At the optB88-vdW//r2SCAN+rVV10 level, the reaction Mo(cht)(CO)3 → C10H7MoO3* + H* (by C-H scission, on the surface's metal atoms; Mo(cht)(CO)3 = tricarbonyl(cycloheptatriene)molybdenum) at a full inhibitor layer of 3-hexyne (bound by hexyne → C6H9* + ½ H2; 2.8 per nm²), less one molecule per cell, on clean TiN(100) surface (in-plane cell area 1.78 nm²) (remark: not checked against measurements; from a constrained structure, not a true saddle; its electronic state is in doubt; other bonds change too) shows an activation energy from the adsorbed state of 1.62 eV.
According to transition-state theory on r2SCAN+rVV10, H2 adsorbed on amorphous TiO2 with 4.1 OH nm⁻² after the reaction O-H* + MoOCl4 → O-MoOCl3* + HCl (in-plane cell area 1.46 nm²) (remark: not checked against measurements; one patch of a glass that a learned potential made) has a log10 of the prefactor of molecular desorption in s⁻¹ at 250 °C of 12.5, a log10[k_des,mol (s⁻¹)] at 150 °C of 12.7, a log10[k_des,mol (s⁻¹)] at 250 °C of 12.7, a log10[k_des,mol (s⁻¹)] at 350 °C of 12.6 and a log10[k_des,mol (s⁻¹)] at 450 °C of 12.6.